Calculated properties

## VCl3 [R-3], atomically thin sheet, 2L
PBE+D3(BJ) results
mean distance to the nearest neighbour: 2.369 Å
height between the outermost atoms: 8.529 Å
mean spacing of the layers: 5.798 Å